We ran r2SCAN on neutral antisite Mg on the Cd sublattice in Mg₂CdZnTe₄ (space group Cm) (32-atom host supercell) and found that its average outward displacement of the defect's nearest neighbors is -0.041 angstrom and its maximum host-atom displacement Δr_max is 0.043 angstrom.
When a neutral interstitial H atom in YSeF (space group Pnma) (24-atom host supercell) is calculated with OFR2, the cell spin magnetic moment is 1 μB and the largest on-site spin moment is 0.186 μB.
We ran vdW-DF3-opt1 on the Ca₅Mg₄Y(1 0 1) surface (space group P4/mmm) (film thickness 15.2 Å) (remark: doubtful: it includes the strain energy of another functional's geometry) and found that its specific surface energy is 0.76 J/m².
When Mg2WMoO6 (space group R3) is calculated with PBEsol, the DOS near EF (about ±0.4 eV) is 0.399 states/eV per atom, the degree of spin polarisation around EF is -28.52 % and the largest on-site spin moment is 1.309 μB.